Computed values

R-3 CaSnO3(0001) on C2/m In2Si2O7(110); r2SCAN+rVV10; W_sep 0.90 J/m²; d_min (film–substrate) 2.25 Å; potential step due to the interface dipole -3.25 eV
P4/mmm Sr2Nb5O9(001) on P42/mnm GeO2(100); r2SCAN+rVV10 (remark: this method failed a lab check: work of separation); W_sep 1.55 J/m²